| Crystal | Symmetry | Functional | m_e* along a [mₑ] | Electron mass parallel to the c-axis [mₑ] | m_e*[010] [mₑ] |
|---|---|---|---|---|---|
| Rb₂PbSnO₄ | Pmn2₁ | r²SCAN | 0.47 | 1.0 | 1.4 |